- gaseous BBrI, name: bromoiodoboron: binary-encounter-Bethe (BEB) theory on G0W0 levels//ωB97X-D3(BJ) (remark: not checked against measurements) total electron-impact ionization cross section at 70 eV 11.5 Å², total electron-impact ionization cross section at 100 eV 10.6 Å², total electron-impact ionization cross section at 200 eV 7.73 Å², total electron-impact ionization cross section at 500 eV 4.26 Å², total electron-impact ionization cross section at 1000 eV 2.52 Å²
- Ga vacancy plus 2 H near the interface of Al₂O₃ on GaN(0001), Ga-face GaN(0001)/Al₂O₃, interface no. 1, 0.8 Å on the GaN side: HSE (remark: one site in one model) net spin moment (charge state -1) 0.00 μB
- amorphous oxide of Ga and Zn in the atomic ratio 1:1, O atom (bonded to 2 Ga and 2 Zn; 2.88 Å from the defect) at interstitial H (charge -1; as a hydroxyl; nearest metals Zn at 2.5 Å, Zn at 2.6 Å, Zn at 3.0 Å, Ga at 3.0 Å and Zn at 3.2 Å): r²SCAN (remark: not checked against measurements; a learned potential made the glass; metals trap two of the electrons; without the cell's charged background, about 0.2 eV higher per unit of positive charge; with the core hole its sign may differ) initial-state O 1s binding-energy shift (relative to its element's mean in the defect-free film) 0.42 eV, initial-state O 1s binding-energy shift (relative to the same atom without the defect) -0.13 eV
- near-interface N_O in an a-Al₂O₃/a-In₃GaZn₂O₈ stack, d_int = 2.4 Å (in a-In₃GaZn₂O₈, from interface #1): HSE (remark: one site in one model; the glass itself may hold the carrier; this method missed its lab check) transition level above valence band of amorphous In3GaZn2O8 (0/-1) 2.14 eV
- AlRu (Pm3̄m), vacancy-assisted Cd migration, occupying the Al lattice site, associated with a missing Al atom: RPBE on r²SCAN geometries (remark: the same calculation in r2SCAN missed its lab check; a structure wasn't relaxed in its final electronic state; an upper bound; the vacancy wasn't relaxed in its final electronic state) activation energy of diffusion at a fixed vacancy concentration 2.70 eV
- AlTa₂C (P6₃/mmc), Sn interstitial (Snᵢ): RPBE on r²SCAN geometries (remark: not checked against measurements; it pushes an atom of Al off its site) solution energy (against bulk Sn) 2.85 eV
- amorphous InGaZnO_x (In/Ga/Zn molar ratio 2/1/2), O atom (bonded to 2 In and 2 Zn; 3.22 Å from the defect) (the lower in shift of 2 such) at an O vacancy holding two H (charge 0; as two H on metals; the missing O was bonded to 2 In and 1 Zn; nearest metals Zn at 2.0 Å, In at 2.1 Å, Zn at 2.9 Å, In at 3.1 Å and Zn at 3.4 Å): r²SCAN (remark: not checked against measurements; a learned potential made the glass; includes a lasting rearrangement of the glass; with the core hole its sign may differ) initial-state O 1s binding-energy shift (relative to its element's mean in the defect-free film) -0.15 eV, initial-state O 1s binding-energy shift (relative to the same atom without the defect) 0.15 eV
- dangling bond on a Ga atom bonded to three N, with Cl added, near the interface of SiO₂ on the polar orientations of GaN, Ga-face GaN(0001)/SiO₂, interface no. 1, 0.6 Å on the GaN side: r²SCAN (remark: one site in one model; one charge is only metastable; a lower structure may be missing; the passivant also bonds to other atoms; the passivant doesn't stay bonded at the defect; the defect moves or rebonds away from this site; the same calculation in HSE06 missed its lab check) transition level above valence band of GaN (+2/0) -0.63 eV, transition level above valence band of GaN (+1/0) -0.51 eV
- vacant Si site near the boundary between Si₂N₂O and a Si(001) substrate, site with 4 bonded Si neighbours, 2.1 Å into Si from interface 2: HSE (remark: one site in one model; this method missed its lab check) isotropic Si-29 hyperfine coupling of the atom with the most spin (charge state -1) -529.7 MHz
- interstitial O in amorphous In-Ga-Zn oxide (In:Ga:Zn = 2:3:1), at a site where it rests at charge 0 as a peroxide ion, with O bonded to Ga at 1.90 Å, In at 2.16 Å, and O bonded to Ga at 1.94 Å, Zn at 2.18 Å, Fermi level at the conduction band minimum, against ½O2: HSE06 (relaxed in HSE06) (remark: a learned potential made the glass; not checked against measurements, and a related check on crystals missed; one site in one model; includes a lasting rearrangement of the glass) formation energy (charge -1) -0.14 eV, formation energy (charge -2) -1.87 eV
- Zr–O bond cleavage by H₃PO₄ in the zirconium silicate cluster model Zr(OH)₃-OSi(OH)₃ in aqueous solution, 3 extra explicit H2O, [etchant] = 1 M, incoming ligand coordinates to the metal first: LC-ωPBE-D3(BJ)/SMD//B3LYP-D4 (remark: this method missed its lab check; includes the metal's uptake of water; the metal may hold too few waters; forms with a further bridge, which can be much lower, were left out) Gibbs energy of the product complex relative to the separated reactants (25 °C) -59.3 kJ/mol
- beta-Ga₂O₃ (C2/m), Al–Be complex (Al_Ga–Be_Ga), charge +1, spin 1, on the Ga site with 4 O at a mean 1.84 Å and the Ga site with 6 O at a mean 2.00 Å, about C1 symmetry, nucleus: Ga with 4 O at 1.81 to 1.93 Å, 3.37 Å from the atom with the most spin: DD-PBE0 on HSE06 geometries (remark: the sign means little, as η is near 1) quadrupole coupling eQVzz/h of ⁶⁹Ga 31.6 MHz
- the reaction RhCl(CO)2* → Rh(CO)2* + Cl* on Si-terminated MnP-type RhSi(011) (axes b < a < c) precovered with 20.2 Rh per nm², 1.58 nm² cell: optB88-vdW//rev-vdW-DF2 (remark: the same calculation in rev-vdW-DF2 missed its lab check on clean surfaces' barriers; the surface itself rearranges; an adsorbed state may be short-lived; it may split as it lands) activation barrier from the adsorbed reactant 0.11 eV
- Mn_5/θ-TaN(0001) with 1 ML NH occupying the next N sites, unreacted adsorbed state: RPBE (remark: the same calculation in r2SCAN+rVV10 missed its lab check; rests on an intact structure that is metastable against reacting with the surface; an idealized termination; the flat form isn't level) energy of the heaped or upright form less the flat-lying form -1.75 eV
- H diffusion away from the bulk at the Al-terminated NiAl(100) surface, H coverage 10.6 nm⁻² (7 per cell), least strongly bound atom, lowest-energy site at depth 2.15–4.3 Å → lowest-energy subsurface site at depth ≤ 2.15 Å, others stay on the surface: RPBE on rescaled rev-vdW-DF2 geometries (remark: not checked against measurements) overall barrier (without zero-point energy) 0.51 eV
- Al₃Ni₂ (P3̄m1), Mg incorporated on the Al sublattice (Mg_Al), most stable of the symmetry-inequivalent sites: r²SCAN Bader charge of Mg 1.57 e, magnetic moment of Mg 0 μB, relaxation volume 4.3 Å³, shortest Mg-Ni distance 2.50 Å, shortest Mg-Al distance 2.74 Å
- amorphous oxide of Ga and Zn in the atomic ratio 1:2, O atom (bonded to 2 Ga and 1 Zn at 1.86 to 1.98 Å), quenched sample no. 4, free of defects: r²SCAN (remark: such values missed their lab check; a learned potential made the glass) quadrupole coupling C_Q of ¹⁷O 4.37 MHz, field-gradient asymmetry η 0.84
- Rh(100) with an adlayer of B atoms, lateral cell area: 1.16 nm²: RPBE//rev-vdW-DF2 (remark: the surface itself rearranges; lies above a mixture of thinner and denser layers in rev-vdW-DF2) mean formation energy per adsorbate (10.3 per nm², against BH3(g) and H2(g)) -1.67 eV
- N₂H₄* → NH₂NH* + H* on Cp-precovered Ru(101̄5) (1.8 Cp/nm²), lateral cell area: 1.69 nm²: rev-vdW-DF2 (remark: this method missed its lab check on clean surfaces' barriers) activation barrier from the adsorbed reactant 0.64 eV, reverse activation barrier from the separately adsorbed products 1.23 eV
- ZrHfO₄ (Cmmm), W incorporated on the Hf sublattice (W_Hf): DD-RSH-CAM distance from the W atom to its nearest neighbour, O (charge -3) 2.02 Å, displacement of the W atom from the lattice site (charge -3) 0.27 Å
- rhombohedral AlLaO₃, migration of the P interstitial, path: the lowest for long-range travel, charge -1: HSE (remark: rough, as the host's stress is far from linear; depends on the cell's size; a rival form or path lies close; not checked against measurements) lowest principal value of the saddle's elastic dipole less the ground state's orientation average (positive if it expands the crystal) 0.1 eV, middle principal value of the saddle's elastic dipole less the ground state's orientation average (positive if it expands the crystal) 4.8 eV, highest principal value of the saddle's elastic dipole less the ground state's orientation average (positive if it expands the crystal) 18.9 eV
- amorphous indium silicon oxide (In:Si = 14:1 in atomic ratio) with interstitial hydrogen, model 6 (152 atoms/cell), Fermi level at E_C, reservoir ½H₂: DD-PBE0 (remark: a learned potential made the glass; the activation energy is too high, to judge by measurements on In-Ga-Zn oxides) lowest formation energy plus long-range migration barrier (charge +1) 0.05 eV
- tungstenite (WS₂) (P6₃/mmc), Y incorporated on the W sublattice (Y_W), chemical potentials referenced to the elemental phases: HSE (remark: a hybrid suits this metal reservoir poorly; not checked against measurements) formation energy with Fermi level at valence band top (charge -3) 3.47 eV
- first transition state encountered when aqueous F⁻ breaks the Ta-O bond of TaO(OH)₂-OTaO(OH)₂ (a cluster representing Ta₂O₅), 6 further explicit waters, etchant at 1 mol/L, a path on which the metal first binds the new group; at this point: Ta-F forms: B3LYP-D4/C-PCM Ta-O distance (bond to the leaving group) 1.973 Å, magnitude of the imaginary frequency 82 cm-1, Ta-F distance (forming bond) 3.125 Å, angle between the forming bond and the bond to the leaving group 70 degrees
- vacant Si site near the boundary between Si₄O₅N₂ and a Si(001) substrate, site with 4 bonded Si neighbours, 2.1 Å into Si from interface 1: r²SCAN (remark: one site in one model; a nearby site is lower; a lower state of another sort isn't counted; a broken-symmetry spin state; the same calculation in HSE06 missed its lab check) transition level above valence band of Si (0/-1) 0.59 eV
- ZrSi₂ (Cmcm), vacancy-assisted Rh migration, Si-site substitution with a V_Si partner, c < a < b setting, rich conditions bounded by elemental references or zero vacancy formation energy, other phases neglected: RPBE on r²SCAN geometries (remark: the same calculation in r2SCAN missed its lab check; diffusion in real samples may be far faster) activation energy of diffusion with equilibrium vacancies (Zr-rich) 1.55 eV, activation energy of diffusion with equilibrium vacancies (Si-rich) 2.38 eV
- (0001)-oriented β-Si₃N₄ with 6.0 NH₂ and 6.0 NH surface species per nm², band of the symmetric N-H stretch of weakly hydrogen-bonded NH2 bonded to Hf and Si (one mode per cell) at the reacting site after the step N-H* + Hf(NMe2)4 → N-Hf(NMe2)3* + HNMe2, A_cell = 1.5 nm²: GGA-PBEsol (remark: not checked against measurements; the product may have lower forms) infrared intensity (per cell, field normal to the surface) 0.0 km/mol
- m-HfO₂ (1̄11) slab in vacuum (P21/c, 6 cation layers), with 2 H2O taken up on each face, doped with 1 Si for Hf per 44 Å² cell, dopants in the outermost cation layer: r²SCAN+rVV10 (remark: not checked against measurements; includes a lasting rearrangement of the host) solution energy (taking up α-cristobalite and giving off monoclinic HfO2) 0.821 eV per Si
- reactant complex of the gas-phase ligand exchange Ru(acac)3 + BH3 → RuH(acac)2 + BH2OC(CH3)(CHC(CH3)(O)), doublet; acac: acetylacetonate: ωB97X-D3(BJ) B-O distance (bond that the reaction forms) 1.64 Å, B-O Mayer bond order (bond that the reaction forms) 0.47
- O-modified Al(100) (3.1 O nm⁻² added to the bare surface), recoil ejection of O from the surface, O recoil perpendicular to and away from the surface, outermost site, 3 O–Al surface bonds, cell area 1.27 nm², 0 K: PBEsol on r²SCAN geometries (remark: the same calculation in r2SCAN missed its lab check on differences between elements' cohesive energies) frozen-atom removal energy (to take neutral O far away with every atom frozen) 8.25 eV
- the reaction TiCpCl3* + SiCl3* → TiCpCl2* + SiCl4* on Si-terminated C49-TiSi2(021) (axes a < c < b): harmonic transition-state theory on RPBE//rev-vdW-DF2 (remark: an adsorbed state has a lower form, perhaps behind a barrier; a lower path, on which other bonds change too, may exist) log10 of the forward rate constant in s⁻¹ (200 °C, per site at unit coverages) -6.2, log10 of the forward rate constant in s⁻¹ (300 °C, per site at unit coverages) -3.0, log10 of the forward rate constant in s⁻¹ (400 °C, per site at unit coverages) -0.8
- Pd₂Si (P6̄2m), Ge incorporated on the Si sublattice (Ge_Si), most stable of the symmetry-inequivalent sites: RPBE on r²SCAN geometries (remark: not checked against measurements) solution energy (against bulk Ge and bulk Si) 0.36 eV